Calculated properties

crystal  symmetry  case  functional  remark  result
Mg$_3$Nb$_6$O$_{11}$  P$\bar{3}$m1, trigonal  Zn$_{\mathrm{Mg}}$ defect (4-fold site), 1 in 6  DFT-PBEsol  -  calculated electronic gap between occupied and empty levels 0.172 eV
Mg$_4$FeRh$_5$(101) slab  P4/mmm, tetragonal  12.0 Å film  hybrid DFT (HSE06)  doubtful  spin polarization near E$_F$ -2.06 %
AgBiOSe(101) slab  P4/nmm, tetragonal  7.3 Å film  hybrid DFT (HSE06)  -  CBM depth below vacuum 4.21 eV
ZrTiTe$_4$  P2/m, monoclinic  neutral N$_{\mathrm{i}}$ defect, 48-atom cell, from the pure elements  DFT (r2SCAN)  doubtful: it includes the strain energy of another functional's geometry  formation energy 0.16 eV